DFT results

| formula | space group | functional | D_calc [g/cm^3] | energy above the convex hull of competing phases [meV per atom] |
|---|---|---|---|---|
| TbRb3I6 | C2, monoclinic | r2SCAN+rVV10 | 3.80 | 50 |